Calculated properties

We ran hybrid DFT (HSE06) on Cs2RbKS2 in P-4m2 and found that its computed electronic band gap is 2.84 eV.